Simulation summary

Calculations on CoSn3 [Cmce] with r2SCAN+rVV10 yield an E$_{f}$ of 0.04 eV per atom.